Computed values

| Crystal | Symmetry | System | Functional | Remark | Formation enthalpy [eV] |
|---|---|---|---|---|---|
| Ta4NbMo2C7 | Cm | neutral carbon monovacancy (V_C) (next to 1 Mo, 2 Nb and 3 Ta), 42-atom cell, from the pure elements | rev-vdW-DF2 | doubtful: it includes the strain energy of another functional's geometry | 0.5 |
| Sc2S | P6_3mc | neutral scandium monovacancy (V_Sc) (site 1 of 2), 24-atom cell, Sc-rich | SevenNet-l3i5 (machine-learned potential) | - | 2.1 |
| ordered Sn0.3125Ge0.3125Si0.375 | P3m1 | neutral germanium monovacancy (V_Ge) (site 3 of 5), 48-atom cell, from the pure elements | r²SCAN | doubtful | -0.3 |
| YIr4Ge6 | I-42m | neutral interstitial hydrogen atom (H_i), 33-atom cell, from the pure elements | HSE | doubtful: it includes the strain energy of another functional's geometry | 0.9 |
| Li2TaO3 | C2/m | neutral oxygen monovacancy (V_O) (site 1 of 2), 36-atom cell, from the pure elements | HSE | doubtful: it includes the strain energy of another functional's geometry | 6.2 |
| ordered Sn0.25Si0.25Ge0.5 | Amm2 | neutral interstitial hydrogen atom (H_i), 32-atom cell, from the pure elements | rMS-RPBEl | doubtful: it includes the strain energy of another functional's geometry | 1.4 |
| barium hydride nitride (Ba2NH) | R3m | neutral barium monovacancy (V_Ba) (site 1 of 2), 28-atom cell, from the pure elements | LDA | doubtful: it includes the strain energy of another functional's geometry | 4.7 |
| Au12Ag3Ga | P4/mmm | neutral gold-on-silver antisite defect (Au_Ag) (site 1 of 2), 32-atom cell, from the pure elements | GGA-PBEsol | - | 0.2 |
| SnGe5Si8 | Cm | neutral silicon monovacancy (V_Si) (site 5 of 8), 28-atom cell, from the pure elements | GGA-PBEsol | - | 1.5 |
| LaBiTe | Pnma | neutral Bi vacancy, 24-atom cell, from the pure elements | MACE-MPA-0 (machine-learned potential) | - | 0.8 |
| Sb6S4Te5 | - | neutral Sb vacancy (site 5 of 6) in a sheet, 30-atom cell, from the pure elements | r²SCAN | - | 1.1 |
| ordered Ba0.2Ca0.8Te | C2/m | neutral calcium monovacancy (V_Ca) (site 2 of 2), 30-atom cell, from the pure elements | PET-OMat-S (machine-learned potential) | - | 5.0 |
| HfPd5Zn | P4/mmm | neutral Pd vacancy (12-fold site), 28-atom cell, from the pure elements | GGA-PBEsol | - | 1.9 |
| Sr3Ga3Ge2TaO14 | P321 | neutral O vacancy (next to 1 Ga and 1 Ge), 46-atom cell, from the pure elements | GGA-PBEsol | doubtful: the cell isn't fully relaxed | 3.8 |
| ordered ScSBr0.5I0.5 | - | neutral scandium monovacancy (V_Sc) (next to 2 I and 4 S) in a sheet, 36-atom cell, from the pure elements | r²SCAN+D3(BJ) | - | 8.5 |
| Hf3MoC2Si2 | P3m1 | neutral molybdenum-on-hafnium antisite defect (Mo_Hf) (site 3 of 3), 32-atom cell, from the pure elements | r²SCAN | - | 1.6 |
| BaZnGa | P6_3/mmc | neutral zinc-on-gallium antisite defect (Zn_Ga), 24-atom cell, from the pure elements | GGA-PBEsol | - | 0.5 |
| Ag2Al3 | R-3m | neutral Ag vacancy, 35-atom cell, Al-rich | MACE-MPA-0 (machine-learned potential) | - | 0.5 |
| Li5Tl2 | R-3m | neutral lithium monovacancy (V_Li) (site 2 of 3), 28-atom cell, Li-rich | r²SCAN | - | 1.0 |
| Ca4Cu3Al | Pmm2 | neutral Al vacancy, 32-atom cell, from the pure elements | r²SCAN+D3(BJ)-ATM | - | 0.8 |
| Zr3AlO | Cmcm | neutral aluminum self-interstitial (Al_i), 30-atom cell, from the pure elements | HSE | doubtful: it includes the strain energy of another functional's geometry | 3.5 |
| Cr2GaSe4 | Fd-3m | neutral Ga-on-Se antisite, 28-atom cell, from the pure elements | LDA | doubtful: it includes the strain energy of another functional's geometry | 2.3 |
| Te2Se | - | neutral tellurium monovacancy (V_Te) (6-fold site) in a sheet, 48-atom cell, Se-rich | HSE | doubtful: the cells may differ in a second way, such as a distortion that only some of them made, so their differences needn't come from the stated change | 0.3 |
| NbSe2ICl | P-1 | neutral selenium monovacancy (V_Se) (site 2 of 2), 30-atom cell, from the pure elements | SevenNet-l3i5+D3(BJ) (machine-learned potential) | - | 0.7 |